With r2SCAN, we obtain for KAlF4 in I-4m2, No. 119 (on the lattice of KGaF4) a calculated E_gap of 7.4 eV.
Calculations on HfZrGeTiO8 in I-4, No. 82 with HSE06 yield a calculated E_gap of 4.9 eV.